Calculated properties

Calculations on a Ga atom (bonded to 5 O at 1.85 to 2.15 Å) (the higher in coupling of 2 such) in Ga2O3 (amorphous) (undefected host, quenched structure no. 2) with LAK on r2SCAN geometries (remark: such values missed their lab check; a learned potential made the glass) yield a ⁷¹Ga quadrupole coupling C_Q (eQV_zz/h) of -11.0 MHz.
Calculations on a Zn atom (bonded to 4 O; 3.50 Å from the defect) at interstitial H (charge -1; as H on metal; nearest metals Ga at 1.6 Å, Ga at 2.5 Å, Ga at 2.8 Å, Ga at 3.0 Å and Ga at 3.3 Å) in a-Ga-Zn-O (cation ratio Ga:Zn = 5:1) with HSE06 on r2SCAN geometries (remark: such values missed their lab check; a learned potential made the glass; usually not the lowest form at this charge; the sign means little, as η is near 1) yield a ⁶⁷Zn quadrupole coupling C_Q (eQV_zz/h) of -19.0 MHz.
Calculations on w-ZnO containing uncompensated V_O at 4.17% of the O sites (unstrained Zn48O46 supercell) with HSE06 hybrid DFT (remark: not checked against measurements) yield a k_t² of 6.0 %.
Calculations on a full inhibitor layer of aniline (bound by aniline + OH* → C6H6N* + H2O) on wurtzite CoO(0001) with 5.7 bridging OH per nm² (a model of cobalt's native oxide) (1.40 nm² cell, 3.6 molecules per nm²) with HSE06-D3(BJ)//r2SCAN+rVV10 (remark: r2SCAN+rVV10 missed its lab check on layers' densities and losses; the layer with a gap isn't in its best packing) yield a reaction energy of putting back the most weakly held molecule of -0.17 eV.
With rev-vdW-DF2//r2SCAN+rVV10, we obtain for the etch step (*O)3SiF + HF(g) + iPrOH(g) → (*O)2SiF2 + *OH + CH3(CH(CH3)(OH))(g) (HF breaking the Si-O back bond, with iPrOH as the proton's relay) on α-cristobalite SiO2 cut along the (101) plane and hydroxylated to 4.9 Q³ Si–OH groups per nm² (periodic slab with a lateral area of 1.63 nm²) (remark: not checked against measurements; a better way to the gas may need less) an energy required to desorb the volatile reaction product of 0.70 eV.
Calculations on perovskite-structured BaZrO3 (film orientation: (001), biaxial strain: -3%, SG: I4/mcm, axes: pseudocubic, a ≤ b) with DFT-LDA (remark: the same calculation in PBEsol on the r2SCAN+rVV10 structure missed its lab check) yield an electronic contribution to the permittivity along a of 4.95, a high-frequency dielectric constant along b of 4.95 and an optical dielectric constant along the c axis of 5.02.
With r2SCAN+rVV10, we obtain for H2 adsorbed on Si0.5Ge0.5(100) terminated by OH at every dimer Si and H at every dimer Ge, on alternating sides of the row (coverage 0.82 × 10¹⁴ cm⁻², molecular state) (remark: one random arrangement of the alloy) a sum of the net atomic Bader charges over the adsorbate of -0.01 e and a vacuum-level change caused by the adsorbate of -0.01 eV.
With r2SCAN+rVV10, we obtain for adsorbed H2O2 on clean Pnma NiSi(010), with b the shortest cell edge (coverage 0.89 × 10¹⁴ cm⁻², molecular state) (remark: the thin slab distorts; the surface is metastable, as it has a lower form; at best metastable, as a reacted form is lower in r2SCAN+rVV10) a shortest bond length between an O atom of the adsorbate and an Si atom of the surface of 1.88 Å, a largest adsorption-induced change in O-H bond length of 0.052 Å and a largest O-O bond length change, adsorbed minus free molecule of 0.019 Å.
Calculations on Sb_C in 4H-SiC [P63mc, #186] (4H phase, 1×10²⁰ cm⁻³ defects on C h sites, charge state +1, without free-carrier scattering) with HSE06 (partly with r2SCAN force constants) + T-matrix and Boltzmann transport (remark: the same calculation in r2SCAN missed its lab check on dopants that give free carriers; from a small supercell, whose images affect the defect strongly) yield a mean rate of pure mass-difference scattering of phonons by defects at 2 THz of 1.4 ns⁻¹, a mean rate of pure mass-difference scattering of phonons by defects at 3 THz of 12 ns⁻¹, a mean rate of pure mass-difference scattering of phonons by defects at 4 THz of 87 ns⁻¹, a mean rate of pure mass-difference scattering of phonons by defects at 6 THz of 290 ns⁻¹, a mean rate of pure mass-difference scattering of phonons by defects at 8 THz of 78 ns⁻¹ and a mean rate of pure mass-difference scattering of phonons by defects at 12 THz of 75 ns⁻¹.
Calculations on Be on B's site in free-standing monolayer h-BN with r2SCAN+rVV10 + spin-orbit coupling (remark: the conduction band edge is a weakly bound state; such values missed their lab check) yield a transition level ε(−/0) measured down from the CBM of 4.13 eV.
Calculations on the gas-phase reaction HfCpCl3 + HOSiH2OSiH2OH → Hf(OSiH2OSiH2OH)Cl3 + CpH (path: direct proton transfer from the second OH; second reactant: a molecular model of a pair of neighbouring silanols; surface modeled: silica) with ωB97X-D3(BJ) yield an entropy change at 298 K and 1 bar from the separated reactants to the singlet activated complex of step 1 of 2 of -227.0 J/(mol K) and a zero-point energy contribution to the transition-state enthalpy relative to the separated reactants (singlet pathway, step 1 of 2) of -9.6 kJ/mol.
Calculations on the reaction SiH4(g) → SiH3* + H* (dissociative adsorption) at two neighbouring rebonded atoms at a step's foot (bare Si and bare Si) on H-covered Si(001)-(2×1) with rebonded SB step edges, apart from the reacting sites (4.73 nm² slab cell) with HSE06-D3(BJ)//r2SCAN+rVV10 (remark: r2SCAN+rVV10 missed its lab check on barriers) yield a ΔE‡ (from the adsorbed state) of 0.08 eV, a TS energy vs. separated reactants of -0.23 eV, a reverse reaction barrier of 2.39 eV and an effective energy barrier (largest climb from any state to any later state on the path) of 0.08 eV.